Calculated properties

## the aqueous oxidation of the Si-H bond of Si-H at a corner of a ten-atom cage cut from silicon and capped with H, as on a (111) face (a cluster model of silicon) by H2O2 with F⁻, 3 further explicit waters, etchant at 1 mol/L, its parts already together, multistep oxidation
ωB97M-V/SMD//B3LYP-D4 results
remark: this method missed its lab check
free energy of the pre-reaction complex with respect to the isolated reactants at 25 °C: 23.1 kJ/mol
ΔG_TS1 vs. isolated reactants (Si–O bond making plus 2 H transfers, T = 25 °C): 84.6 kJ/mol
Gibbs energy of the addition intermediate at 25 °C measured from the isolated reactants: 71.0 kJ/mol
Gibbs free energy change from the separate reactants to transition state 2 (O–H bond formation, Si–H and O–O bond rupture, H transfer) at 25 °C: 132.1 kJ/mol
G_rel of the product complex (25 °C, reference: infinitely separated reactants): -386.1 kJ/mol

## the reaction WOF4* → WOF3* + F* on Si-terminated tetragonal WSi2(112) precovered with 6.4 Cl per nm², 1.24 nm² cell
harmonic transition-state theory on rev-vdW-DF2 results
remark: this method missed its lab check on clean surfaces' barriers; the layer has a lower arrangement that the search missed; the surface itself rearranges; may include a further rebuilding of the surface; may be too fast, as any rise to the separated fragments isn't counted
decadic logarithm of the reactive sticking coefficient at 300 °C in the absence of blocking by the layer: -7.1

## B4 ZnO, defect pair of N at the O position and Ag at the Zn position, charge +1, spin 1/2, about Cs symmetry, nucleus: Zn with 3 O at 1.94 to 1.96 Å, 3.09 Å from the atom with the most spin, mean of 2 alike
DD-PBE0 on HSE06 geometries results
remark: this charge is never the stable one; the ground state is unsure; the isotropic part lacks core polarization
⁶⁷Zn isotropic hyperfine interaction A_iso: -57.6 MHz
axial hyperfine parameter b(⁶⁷Zn) (where A∥ = a + 2b): -3.91 MHz

## monoclinic ZrO2 in P2_1/c, No. 14, defect pair of the F interstitial and F at the O position, charge +1, spin 1/2, on the O site with 3 Zr at a mean 2.09 Å, about C1 symmetry, nucleus: Zr with 7 O at 2.05 to 2.27 Å, 3.53 Å from the atom with the most spin
r²SCAN on HSE06 geometries results
⁹¹Zr quadrupole coupling constant CQ: -19.6 MHz
net unpaired spin inside the atomic Voronoi polyhedron: -0.001 electrons